Simulation summary

Crystal  Case  Functional  Bader charge of Ir (ground state) [e]  Bader charge of Ir (with the core hole, counting its charge) [e]
(2×2) phase of fcc-site O on Ir(111) at 1/4 ML coverage  surface Ir atom (bonded to H and 9 Ir; 1.2 Å below the adsorbate-free surface's top heavy atom; one of 2 alike) beside intact adsorbed ZrCp(NMe2)3, adsorbed at an areal density of 0.98/nm²  r2SCAN on r2SCAN+rVV10 geometries  -0.04  -0.21